Computed values

Formula	Symmetry	System	Method	Remark	Result	measured
CaRuIrAs2	I-4m2	-	HSE	-	density of states within about 0.2 eV of the Fermi level 0.295 states/eV per atom	-
tetragonal HfPd₃Zn₂	P4/mmm	-	DFT-LDA	-	density of states within about 0.2 eV of the Fermi level 0.450 states/eV per atom	-
FeIr2Rh	I-4m2	at 2 GPa	mBEEF	-	density of states within about 0.2 eV of the Fermi level 0.712 states/eV per atom; mean Fermi velocity 4.045 10⁵ m/s; spin polarisation near the Fermi level 13.23 %; largest spin moment on one atom 3.127 μB	-
orthorhombic CrPt₂	Immm	-	SG4	not the ground state; doubtful	density of states within about 0.2 eV of the Fermi level 0.857 states/eV per atom; mean Fermi velocity 3.681 10⁵ m/s; shear modulus (Hill average) 155.0 GPa; Young's modulus (Hill average) 396.5 GPa; Poisson's ratio (Hill average) 0.279; longitudinal speed of sound in a polycrystal 5.318 km/s	-
YZn2Ga2	I4/mmm	at 4.5 GPa	vdW-DF3-opt2	-	density of states within about 0.2 eV of the Fermi level 0.243 states/eV per atom	-
rhombohedral BaF₆Mo	R3̄	-	GGA-PBEsol	-	density of states within about 0.2 eV of the Fermi level 0.981 states/eV per atom; spin polarisation near the Fermi level 100 %; shear modulus (Hill average) 13.06 GPa; Young's modulus (Hill average) 33.77 GPa; elastic constant C11 45.26 GPa; elastic constant C12 9.91 GPa	-
orthorhombic AlCd₂	Cmmm	on the lattice of Zn2Al	HSE	-	density of states within about 0.2 eV of the Fermi level 0.247 states/eV per atom	-
D03 AlFe₃	-	-	HSE	-	density of states within about 0.2 eV of the Fermi level 0.479 states/eV per atom; spin polarisation near the Fermi level -51.92 %; largest spin moment on one atom 3.180 μB	ordered moment = 1.46 μB (D03, for Fe, Fe1 site)
rhombohedral NbS₂	R3̄m	at 1 GPa	r2SCAN+rVV10	-	density of states within about 0.2 eV of the Fermi level 0.606 states/eV per atom; mean Fermi velocity 4.440 10⁵ m/s	-
Ti2O	Pnnm	-	HSE12s	-	density of states within about 0.2 eV of the Fermi level 0.234 states/eV per atom	-
TiMo2Pt	Ama2	-	HSE	-	density of states within about 0.2 eV of the Fermi level 0.648 states/eV per atom	-
rhombohedral BHf₃N	R3m	-	DFT-LDA	-	density of states within about 0.2 eV of the Fermi level 0.589 states/eV per atom	-
rhombohedral CGaW₂	R3m	-	GGA-PBEsol	-	density of states within about 0.2 eV of the Fermi level 0.625 states/eV per atom; mean Fermi velocity 4.459 10⁵ m/s; shear modulus (Hill average) 92.18 GPa; Young's modulus (Hill average) 242.2 GPa; elastic constant C11 300.7 GPa; elastic constant C12 110.3 GPa	-
orthorhombic GeMn₂Se₄	Cmmm	on the lattice of Mn2SnSe4	GGA-PBEsol	-	density of states within about 0.2 eV of the Fermi level 0.436 states/eV per atom; largest spin moment on one atom 4.032 μB	-
orthorhombic MoP₂	Cmc2₁	-	GGA-PBEsol	-	density of states within about 0.2 eV of the Fermi level 0.167 states/eV per atom; Drude plasma energy (mean over directions) 2.050 eV; resistivity times mean free path, ρλ (mean over directions) 47.28 10⁻¹⁶ Ω m²	-
tetragonal CoCu₅	P4/mmm	-	HSE	-	density of states within about 0.2 eV of the Fermi level 0.277 states/eV per atom; spin polarisation near the Fermi level -26.60 %; largest spin moment on one atom 2.266 μB	-
hexagonal Al₂Fe₃Pb	P6̄m2	-	GGA-PBEsol	-	density of states within about 0.2 eV of the Fermi level 0.423 states/eV per atom; spin polarisation near the Fermi level -25.30 %; shear modulus (Hill average) 68.01 GPa; Young's modulus (Hill average) 173.2 GPa; elastic constant C11 233.2 GPa; elastic constant C12 106.7 GPa	-
Zr4BN3	Pm-3m	-	SCAN	-	density of states within about 0.2 eV of the Fermi level 0.310 states/eV per atom	-
tetragonal N₃TaTi₂	I4/mmm	-	DFT-LDA	-	density of states within about 0.2 eV of the Fermi level 0.406 states/eV per atom	-
tetragonal VW₂	I4/mmm	+1.5% shear strain between [001] and [110]	r²SCAN	-	density of states within about 0.2 eV of the Fermi level 0.444 states/eV per atom; mean Fermi velocity 6.816 10⁵ m/s; energy relative to the unstrained cell 0.825 meV/atom; shear stress 1.312 GPa	-
tetragonal As₂AuBaNi	I4̄m2	-	AM05	-	density of states within about 0.2 eV of the Fermi level 0.567 states/eV per atom	-
Cu2GaZn3	P-4m2	-	r²SCAN	-	density of states within about 0.2 eV of the Fermi level 0.307 states/eV per atom; Drude plasma energy (mean over directions) 9.021 eV; Drude plasma energy (in the basal plane) 9.123 eV; Drude plasma energy (along c) 8.815 eV; resistivity times mean free path, ρλ (mean over directions) 7.473 10⁻¹⁶ Ω m²; resistivity times mean free path, ρλ (in the basal plane) 7.331 10⁻¹⁶ Ω m²	-
cubic CaCu₄Pd	F4̄3m	on the lattice of CaPdAg4	HSE	-	density of states within about 0.2 eV of the Fermi level 0.301 states/eV per atom	-
trigonal AlFe₃Ni₂	P3m1	-	r2SCAN+rVV10	-	density of states within about 0.2 eV of the Fermi level 0.879 states/eV per atom; spin polarisation near the Fermi level -62.99 %; largest spin moment on one atom 2.955 μB	-
orthorhombic B₂CoMn₃	Fmm2	on the lattice of PdMn3B2	GGA-PBEsol	doubtful: two programs disagree under PBEsol	density of states within about 0.2 eV of the Fermi level 1.327 states/eV per atom; spin polarisation near the Fermi level 35.79 %; largest spin moment on one atom 1.704 μB	-
orthorhombic AuCa₂Zn₂	Immm	-	HSE	-	density of states within about 0.2 eV of the Fermi level 0.495 states/eV per atom; shear modulus (Hill average) 24.42 GPa; Young's modulus (Hill average) 62.31 GPa; Poisson's ratio (Hill average) 0.276; longitudinal speed of sound in a polycrystal 3.682 km/s; transverse speed of sound in a polycrystal 2.050 km/s	-
rhombohedral PdS₂Ta	R3̄m	-	GGA-PBEsol	-	density of states within about 0.2 eV of the Fermi level 0.309 states/eV per atom; mean Fermi velocity 5.115 10⁵ m/s; shear modulus (Hill average) 51.66 GPa; Young's modulus (Hill average) 136.5 GPa; elastic constant C11 182.2 GPa; elastic constant C12 48.82 GPa	-
cubic CuGaSn	F4̄3m	on the lattice of NiGaSn	N12	-	density of states within about 0.2 eV of the Fermi level 0.324 states/eV per atom; mean Fermi velocity 11.69 10⁵ m/s	-
D022 Ni₃Ta	-	-1.2% biaxial strain in the (001) plane	GGA-PBEsol	-	density of states within about 0.2 eV of the Fermi level 0.366 states/eV per atom; mean Fermi velocity 4.443 10⁵ m/s; energy relative to the unstrained cell 4.212 meV/atom; mean in-plane stress, positive in tension -4.831 GPa	-
monoclinic Cu₂S₃TeV	Cm	+1.5% biaxial strain in the (001) plane, other dimensions held	r2SCAN+D3(BJ)	-	density of states within about 0.2 eV of the Fermi level 0.554 states/eV per atom; energy relative to the unstrained cell 3.051 meV/atom; mean in-plane stress, positive in tension 1.457 GPa	-
hexagonal BaNi	P6₃/mmc	-	revTPSS	-	density of states within about 0.2 eV of the Fermi level 0.823 states/eV per atom	-
trigonal CGe₅Si₂	P3m1	-0.75% uniaxial strain along [11-20]	HSE	-	density of states within about 0.2 eV of the Fermi level 0.046 states/eV per atom; energy relative to the unstrained cell 0.507 meV/atom; uniaxial stress, positive in tension -1.132 GPa	-